Calculated properties

## gaseous SOF2, name: thionyl fluoride
binary-encounter-Bethe (BEB) theory on Hartree-Fock orbitals with an ωB97M-V threshold results
remark: this method missed its lab check
peak value of the total electron ionisation cross-section Q$_{ion}$: 5.48 Å²

## Si(100)-(2×1), with one H on each dimer atom, reaction Si-H* + SiH2Me2 → Si-SiHMe2* + H2 (ligand exchange on a hydrogen-ended surface), 1.18 nm² cell
transition-state theory on HSE06-D3(BJ)//r2SCAN+rVV10 with a CCSD(T) cluster correction results
remark: not checked against measurements
base-10 logarithm of the forward reaction rate constant (s⁻¹) from the adsorbed complex at 300 °C: -9.8
base-10 logarithm of the forward reaction rate constant (s⁻¹) from the adsorbed complex at 400 °C: -6.4

## sapphire (alumina), substitutional gallium on the aluminum site neighboring substitutional gallium on the aluminum site (GaAl–GaAl), charge -1, spin 1/2, about C1 symmetry, nucleus: Ga with 4 O at 1.98 to 2.27 Å, part of the defect and with the most spin
HSE06 results
remark: this charge is never the stable one; the isotropic part lacks core polarization
A$_{iso}$(⁶⁹Ga): 9021 MHz
b(⁶⁹Ga) (axial hf term, A∥ = a + 2b): 3.76 MHz

## pristine Mo(110), band of the in-plane vibration of H bonded to three Mo (mixed with the up-and-down vibration of H bonded to three Mo; the higher in wavenumber of 2 such; one mode per cell) at the reacting site after the step H2O → OH* + H* (H2O dissociates at a bond to H), lateral cell size 1.1 nm²
PBEsol results
remark: not checked against measurements; the product may have lower forms
I$_{IR}$ per cell (E ⊥ surface): 0.2 km/mol

## surface step Ni(CH$_{2}$CHCH$_{2}$)* + H* → Ni* + CH$_{3}$CHCH$_{2}$* on the Ni(111) surface
harmonic transition-state theory on rev-vdW-DF2 results
remark: this method missed its lab check on barriers; the saddle is only one stage's, and another may be higher; DFT didn't follow the whole path
log₁₀(k$_{1}$/s⁻¹), forward step, per site with θ = 1 for each adsorbed reactant, T = 200 °C: 4.4
log₁₀(k$_{1}$/s⁻¹), forward step, per site with θ = 1 for each adsorbed reactant, T = 300 °C: 5.8
log₁₀(k$_{1}$/s⁻¹), forward step, per site with θ = 1 for each adsorbed reactant, T = 400 °C: 6.8
log10 of the reverse reaction rate per site in s⁻¹ at unit coverages and 300 °C: 10.1

## m-zirconia, substitutional magnesium on the zirconium site (MgZr), net magnetization 1 μB (q = -1), 0 μB (q = -2)
r2SCAN + one-dimensional multiphonon theory with HSE06 coupling results
remark: one charge is never the lowest (negative U); the host also self-traps holes; from an extrapolated curve; near or past the s-wave limit, so it only shows fast capture; such values missed their lab check badly, and real capture can be far faster
direct multiphonon hole capture cross-section at 300 K, charge state -2: 9.8e-13 cm²

## H interstitial in the interfacial region of Al$_{2}$O$_{3}$ on In-terminated (001) InP, 0.7 Å into the amorphous Al2O3 from interface 2, the lower cation-terminated (001) face of InP against Al2O3, bonded to 1 O at charge +1, bonded to 1 In at charge -1
r2SCAN results
remark: one site in one model; a metastable level in HSE06; the H stays a proton, with its electrons on the stack's own atoms; the same calculation in HSE06 missed its lab check
Fermi level position above the InP VBM where the stable charge state changes between 0 and -1: 0.69 eV

## a-GaZnO (Ga:Zn = 1:1), O atom (neighbours Ga at 1.83 Å (which has 5 O), Ga at 1.90 Å (5 O), Zn at 2.18 Å (6 O)), defect-free, melt-quenched sample 4, broadened by 1 eV, energy scale aligned to the experimental peak of ZnO
LAK with a full core hole on r2SCAN geometries results
remark: not checked against measurements; a learned potential made the glass
O K-edge absorption intensity at the top of peak 1 of 2 (as a cross section): 1.22 Mb
absolute height of the 2nd of 2 peaks in the oxygen K-edge absorption spectrum: 0.54 Mb

## Zn2SnO4 (P4122) with Cl on 3.12% of the O sites (1.5×10²¹ cm⁻³), periodic array of neutral dopants, site beside 3 Zn and 1 Sn, at the undoped r2SCAN lattice, site symmetry 1, no spin-orbit coupling
LAK on r2SCAN geometries results
remark: the same calculation in HSE06 missed its lab check
Fermi level relative to the valence band maximum: 3.666 eV
absorption-edge blueshift: 1.398 eV
optical (conductivity) effective mass of electrons: 0.474 m_0
unscreened Drude plasma energy: 2.12 eV

## gaseous SnCl3(acac), name: (acetylacetonato)trichlorotin
binary-encounter-Bethe (BEB) theory on G0W0 levels//ωB97X-D3(BJ) results
remark: not checked against measurements
total electron-impact ionization cross section at 70 eV: 28.5 Å²
total electron-impact ionization cross section at 100 eV: 27.8 Å²
total electron-impact ionization cross section at 200 eV: 22.0 Å²
total electron-impact ionization cross section at 500 eV: 12.8 Å²
total electron-impact ionization cross section at 1000 eV: 7.76 Å²

## Ir substituting for one W atom in the first layer of the W(100) surface
RPBE on rescaled rev-vdW-DF2 geometries results
remark: the same calculation in rev-vdW-DF2 missed its lab check on pure metals
Ir-for-W substitution energy vs. solid iridium and tungsten: -1.08 eV
segregation energy ΔE$_{seg}$ referenced to a like site 4.6 Å beneath the surface (negative values favour this site): -1.58 eV

## MgO (Fm-3m), Rh on Mg's site, charge 0, spin 1/2, about D4h symmetry, nucleus: O with 5 Mg at 2.09 to 2.13 Å and 1 Rh at 2.12 Å, 2.12 Å from the atom with the most spin, mean of 4 alike
DD-PBE0 on HSE06 geometries results
isotropic part of the ¹⁷O hyperfine tensor: -9.91 MHz
electron–nuclear dipolar coupling constant T for ¹⁷O (A∥ = A$_{iso}$ + 2T): -1.74 MHz
¹⁷O NQCC: -3.53 MHz
spin density integrated over the atom's Voronoi cell: 0.005 electrons

## reaction Zr(CH3)(Cp)* → Zr(CH3)* + (Cp)* on Al-terminated D023-ZrAl3(110)
optB88-vdW//rev-vdW-DF2 results
remark: this method puts whole depositions too far uphill
reaction energy with each species adsorbed separately: 1.48 eV

## tetragonal germanium dioxide, substitutional iron on the germanium site (FeGe), charge -1, spin 5/2, about D2h symmetry, nucleus: O with 2 Ge at 1.83 Å and 1 Fe at 1.99 Å, 1.99 Å from the atom with the most spin, mean of 2 alike
DD-PBE0 on HSE06 geometries results
isotropic part of the ¹⁷O hyperfine tensor: -16.1 MHz
electron–nuclear dipolar coupling constant T for ¹⁷O (A∥ = A$_{iso}$ + 2T): -2.26 MHz
¹⁷O NQCC: 6.87 MHz
spin density integrated over the atom's Voronoi cell: 0.082 electrons

## diffusion of the Al vacancy along the coincidence interface of RuAl(110) with O-terminated α-quartz SiO2(0001), 10:6 coincidence cell, rotation angle 0°, SiO$_{2}$ strained by 1.1% and -1%
r2SCAN results
remark: this method missed its lab check; an idealized interface; may depend on the cell's width; the host has moments that may be an artifact; not relaxed in its magnetic state; the interface was relaxed in a higher electronic state
point-defect segregation energy from bulk RuAl (negative if exothermic): -2.44 eV

## 2H-aluminum nitride, hydrogen interstitial defect neighboring substitutional zirconium on the aluminum site ($\mathrm{H_{i}}$–$\mathrm{Zr_{Al}}$), charge +1, spin 1/2, about Cs symmetry, nucleus: N with 4 Al at 1.89 to 1.90 Å, 2.29 Å from the atom with the most spin
HSE06 results
remark: this charge is never the stable one
principal component of A(¹⁴N) with the smallest absolute value: 4.89 MHz
nitrogen-14 hyperfine interaction tensor eigenvalue with the middle absolute value: 4.96 MHz
¹⁴N hyperfine A-tensor eigenvalue with the largest absolute value: 15.9 MHz
core contribution to A$_{iso}$(¹⁴N): -3.38 MHz

## gaseous Ni(CO)3(thf), name: tricarbonyl(tetrahydrofuran)nickel
binary-encounter-Bethe (BEB) theory on G0W0 levels//ωB97X-D3(BJ) results
remark: not checked against measurements
total electron-impact ionization cross section at 8 eV: 0.0936 Å²
total electron-impact ionization cross section at 10 eV: 0.668 Å²
total electron-impact ionization cross section at 12 eV: 1.32 Å²
total electron-impact ionization cross section at 15 eV: 2.87 Å²
total electron-impact ionization cross section at 20 eV: 7.52 Å²
total electron-impact ionization cross section at 30 eV: 15.4 Å²

## InGaAs$_{2}$, PKA on the As sublattice, CuAu-ordered zinc blende, struck atom bonded to 2 Ga and 2 In, 144-atom supercell at 0 K, kick about 3° off [1$\bar{1}$1] and 5° off the nearest bond, aimed 0.2 Å wide of the Ga atom 2.5 Å ahead, single trajectory following a 9.95 eV recoil
r2SCAN molecular dynamics results
final N$_{vac}$(As): 0.00
final N$_{vac}$(Ga): 1
final N$_{vac}$(In): 0.00
total number of atoms left in interstitial, off-lattice or antisite positions: 1
number of atoms that replaced another atom of the same element: 0.00
final PKA distance d$_{final}$ from its starting site: 0.2 Å

## tungsten impurity diffusion along the Σ7 [$\bar{1}$11](321) STGB of FCC rhodium
RPBE results
remark: the same calculation in r2SCAN missed its lab check
relative energy of substitutional W, referenced to the most stable W state there: 0.00 eV
energy difference between the substitutional W–vacancy pair on Rh sites and the most stable state of W there: 0.91 eV

## substitutional Mo on Al sites at the RuAl(110)/TaN(0001) interface (WC-type TaN, Ta-terminated), most open Al site, solute density 1/1.51 nm⁻², coincidence cell 6:10, twist 24.7°, ε(TaN) = 1.6%, -0.5%
r2SCAN results
remark: not checked against measurements; an idealized interface, with no sites tried inside the TaN
segregation energy relative to a substitutional site in bulk RuAl (negative = favorable segregation): 0.51 eV

## zinc-blende InP (F-43m), Pt on In's site, charge +1, spin 1, about Cs symmetry, nucleus: In with 4 P at 2.55 to 2.61 Å, 4.17 Å from the atom with the most spin
HSE06 results
remark: the ground state is unsure
spin density integrated over the atom's Voronoi cell: 0.025 electrons
spin-up minus spin-down s occupation in the atom's PAW sphere: 0.005 electrons
atomic p spin population ρ$_{p}$ (PAW sphere): 0.020 electrons
integrated d spin density inside the atomic PAW sphere: 0.005 electrons

## a single Co adatom on two layers of pseudomorphic Pd on Ru(0001)
r2SCAN+rVV10 results
remark: not checked against measurements; the added element's arrangement is assumed
ΔE$_{hop}$, easy direction: 0.118 eV

## H$_{2}$SO$_{5}$-induced oxidation in water of the Si–Ge linkage in a SiH$_{3}$–GeH$_{3}$ cluster representing SiGe, 3 extra waters included explicitly, relative to the preassociated etchant at 1 M, single-step oxidation path
r2SCAN-D4/SMD//B3LYP-D4 results
remark: this method missed its lab check
Gibbs energy change ΔG for forming the prereaction complex from the separated reactants at 25 °C: 29.2 kJ mol⁻¹
ΔG‡ relative to separated reactants for Si-O bond formation, Ge-O bond formation, Si-Ge bond breaking, O-O bond breaking and 2 H transfers, 25 °C: 90.5 kJ mol⁻¹
Gibbs free energy of the product complex relative to the separated reactants at 25 °C: -407.6 kJ mol⁻¹

## Pt segregant at the O-terminated Cu(111)/SiO$_{2}$(0001) coincidence interface (SiO$_{2}$ as α-quartz), interfacial solute density of one atom per 0.66 nm², 4:1 surface cells in coincidence at 0°, SiO$_{2}$ side strained by 2.8% and 2.8%
PBEsol results
remark: not checked against measurements; an idealized interface, with no sites tried inside the SiO2
lowest segregation energy, referenced to a substitutional site in bulk Cu (negative values favour segregation): 0.05 eV

## In at the coincidence interface of Rh(111) with O-terminated α-quartz SiO2(0001), one solute atom per 0.81 nm², matched at 13:4 surface cells, rotated by 13.9°, SiO2 strained by -1.5% and -1.5%
r2SCAN results
remark: not checked against measurements; an idealized interface, with no sites tried inside the SiO2
lowest segregation energy, referenced to a substitutional site in bulk Rh (negative values favour segregation): -1.15 eV

## Te-site-doped CdTe (F-43m) with 9.0×10²⁰ N atoms per cm³ (6.25% of that sublattice), ordered neutral dopants, r2SCAN+rVV10 lattice parameters of the pristine host, spin-orbit coupling neglected
HSE06 on r2SCAN geometries results
remark: not checked against measurements
Fermi energy measured down from the top of the valence band in the dopant-free host with as many holes and a uniform neutralizing background: 0.209 eV

## (0001) surface of β-Si$_{3}$N$_{4}$ covered with 6.0 F/nm² and 6.0 NH/nm², ligand transfer F* + SiHCl(CH3)2 → Cl* + SiHF(CH3)2, which hands Cl to a top Si atom (originally bonded to 3 N and 1 F), lateral cell area of 1.50 nm²
rev-vdW-DF2//r2SCAN+rVV10 results
remark: r2SCAN+rVV10 missed its lab check on barriers
E$_{a}$ from the adsorbed state: 2.19 eV
energy of the transition state relative to the isolated reactants: 1.75 eV
E$_{a}$,rev (from the adsorbed products): 1.93 eV
highest overall barrier between any state and a later state, with the desorption step counted: 2.19 eV

## the reaction Ru(PF3)2* → Ru(PF3)* + PF3* on Ru/Si-terminated CsCl-type RuSi(110) precovered with 14.4 Si per nm², 0.97 nm² cell
r2SCAN+rVV10//rev-vdW-DF2 results
remark: the same calculation in rev-vdW-DF2 missed its lab check on clean surfaces' barriers; the surface itself rearranges; the layer rearranges into a higher form than its reference, and a lower one may exist; the barrier may be too high, as the path starts above the reactants' lowest state
E$_{TS}$ − E$_{IS}$, with the adsorbed reactant as initial state: 1.62 eV

## amorphous oxide with a metal composition of In:Ga:Zn = 2:1:3, Zn atom (bonded to 4 O; 3.89 Å from the defect) at an O vacancy (charge +2; the missing O was bonded to 2 In and 1 Zn; nearest metals Zn at 2.3 Å, In at 2.3 Å, In at 2.8 Å, In at 3.1 Å and In at 3.2 Å)
r2SCAN results
remark: such values missed their lab check; a learned potential made the glass
⁶⁷Zn NMR quadrupolar coupling parameter C_Q: 9.6 MHz
quadrupolar asymmetry parameter η$_{Q}$: 0.57

## interstitial H near the interfaces of the Si(001)/SiO$_{2}$/HfO$_{2}$ stack, 1.4 Å into the amorphous SiO2 from interface 1, the upper (001) face of Si against SiO2, bonded to 2 Si at charge +1, bonded to 1 Si at charge -1, Fermi level at the VBM of Si, against H2 molecules
r2SCAN results
remark: one site in one model; its rebonding leaves an atom further out short of a bond; not checked against measurements
formation energy, charge state 0: 1.02 eV
formation energy, charge state -1: 1.66 eV

## zinc-blende GaAs (F-43m), As on Ga's site next to B on Ga's site, charge 0, Cs symmetry, local vibrational mode: the highest of 3
PBEsol at r2SCAN's lattice results
ω$_{harm}$ (64-site cell, 1 k-point): 541 1/cm

## polar orthorhombic (Pca21) ZrO2 with Sc on 12.5% of the cation sites and W on 6.25% of the cation sites, stress-free, one quasi-random Zr26Sc4W2O64 cell, uniform polarization reversal with oxygen crossing the cation planes, through Pbcm
r2SCAN+rVV10 results
mean anion–cation relative displacement: 0.723 Å
effective charge of an anion over its travel: -2.04 e